{"formula": "rock-salt YbTe", "case": "(001) surface plane, film 9.3 angstroms in thickness", "xc": "HSE03", "remark": "4f levels left out", "ionization potential [eV]": 5.0}